Computed values

| Compound | Symmetry | System | expt. | Theory | Remark | Result |
|---|---|---|---|---|---|---|
| VAlBa2Se6 | P4/mmm, No. 123 | - | - | PET-OMat-S (machine-learned potential) | - | formation energy per atom -1.1 eV per atom |
| PbNiC | F-43m, No. 216 | - | - | r²SCAN | - | lowest zone-center optical phonon frequency (negative if imaginary) -183.2 cm-1 |
| SbFeO3 | P4mm, No. 99 | - | - | GGA-PBEsol | not the ground state; doubtful | average nearest-neighbor distance 1.963 Å |
| Ge7C | P3m1 | - | - | PET-OMat-S (machine-learned potential) | - | lowest zone-center optical phonon frequency (negative if imaginary) 49.92 cm-1 |
| In3GaO6 | Cm, No. 8 | - | - | HSE06@PBE | - | theoretical band gap 2.3 eV |
| SnZnLi3 | R3m, No. 160 | [0001] axis strained uniaxially by +1.2% | - | GGA-PBEsol | - | average DOS within approximately ±0.2 eV of the Fermi level 0.217 states/eV per atom |
| Ga2BAs3 | P3m1, No. 156 | - | - | GGA-PBEsol | - | unit-cell parameter a 3.797 Å; unit-cell parameter c 9.415 Å; crystal density 5.297 g cm⁻³; average nearest-neighbor distance 2.259 Å |
| ZnNiF5 | P21/c | - | - | PBE+U | - | magnetic moment 0.0 μB per atom |
| EuSb2S4 | Pnma, No. 62 | - | - | PBE+U | - | atomic volume 25 Å³ per atom |
| TaNbW2 | P2/m | -3% uniaxial strain along [100], other dimensions held | - | GGA-PBEsol | - | theoretical band gap 0.0 eV |
| Ca2NH | P-3m1, No. 164 | applied [11-20]–[1-100] shear of +3% | - | GGA-PBE | - | average nearest-neighbor distance 2.457 Å; distance from hydrogen to the closest atom in its first coordination shell 2.696 Å; maximum distance from H to its first-shell neighbors 2.738 Å |
| GeBiSbTe4 | - | sheet | - | rSCAN | doubtful | valence band maximum below the vacuum level 5.4 eV |
| O3-NaCrO2 | R-3m | -3% uniaxial strain along [1-100], other dimensions held | - | GGA-PBEsol | not the ground state | average nearest-neighbor distance 2.058 Å; distance from chromium to the closest atom in its first coordination shell 1.977 Å; maximum distance from Cr to its first-shell neighbors 1.999 Å |
| CrTiNb2N4 | P2/m, No. 10 | - | - | GGA-PBE | - | average DOS within approximately ±0.4 eV of the Fermi level 0.527 states/eV per atom; largest single-site spin moment (m_max) 2.020 μ_B |
| Pb2SnCdLi2 | R3m, No. 160 | - | - | r²SCAN | doubtful: it includes the strain energy of another functional's geometry | formation energy per atom -0.2 eV per atom |
| Pb3Zr2TiO9 | Amm2 | -3% biaxial strain in the (100) plane | - | GGA-PBE | doubtful | harmonic average of the effective mass of holes over crystal directions 0.759 m₀ |
| NiCoPtSi6 | I4mm, No. 107 | - | - | GGA-PBE | - | atomic volume 14 Å³ per atom |
| CdTe | Fm-3m | on the lattice of MnTe | - | DFT-LDA | - | average DOS within approximately ±0.2 eV of the Fermi level 0.382 states/eV per atom; average Fermi velocity 7.543 10⁵ m/s |
| SnGeC14 | P-4m2, No. 115 | biaxial ε∥ = -0.5%, (001) plane | - | GGA-PBE | - | out-of-plane strain ε⊥ for the (001) orientation 0.240 % |
| Zr6CN5 | C2/m, No. 12 | - | - | LDA (VWN) | - | theoretical band gap 0.0 eV |
| SnMgO2 | P4mm, No. 99 | same cell size and shape as CdSnO2 | - | LDA (VWN) | doubtful | harmonic average of the effective mass of holes over crystal directions 1.049 m₀ |
| Mg7La | P4/mmm | -1% biaxial strain in the (001) plane | - | PBE+D4 | - | theoretical band gap 0.0 eV |
| BaSrTi2O6 | Fm-3m | - | - | r²SCAN | - | unit-cell parameter a 7.915 Å; crystal density 5.582 g cm⁻³; average nearest-neighbor distance 2.143 Å; distance from oxygen to the closest atom in its first coordination shell 1.979 Å; maximum distance from O to its first-shell neighbors 1.979 Å |
| MoW3Se8 | P-6m2, No. 187 | (0001)-plane biaxial strain: -3%, cell clamped out of plane | - | PBE+D3(BJ) | - | theoretical min. direct gap 1.532 eV |
| MoW2Si6 | C222, No. 21 | - | - | PET-OMat-S (machine-learned potential) | - | atomic volume 14 Å³ per atom |
| rhombohedral AlBiO3 | - | [0001] axis strained uniaxially by -2.4% | - | GGA-PBEsol | - | avg. transverse strain εT 0.321 % |
| NaRbH2O2 | Pm, No. 6 | - | - | GGA-PBE | without LO-TO splitting | ω_max(Γ) 3725 cm-1 |
| t-Te | - | - | a = 4.45, c = 5.9 Å (hexagonal) | GGA-PBE | doubtful | unit-cell parameter a 4.510 Å; average nearest-neighbor distance 2.893 Å |
| Ni2PbO3 | Cmmm, No. 65 | 2 GPa | - | r²SCAN | - | maximum distance from Ni to its first-shell neighbors 1.888 Å; volumetric strain -2.103 % |
| antifluorite Li2Se | Fm-3m, No. 225 | biaxial ε∥ = +1.5%, (110) plane | - | r²SCAN | - | theoretical min. direct gap 3.868 eV |
| AlGaCu2O4 | P-3m1, No. 164 | - | - | PBEsol+U | - | atomic volume 11 Å³ per atom |
| WVO5 | I4mm, No. 107 | 4.5 GPa | - | GGA-PBEsol | - | average DOS within approximately ±0.2 eV of the Fermi level 0.297 states/eV per atom |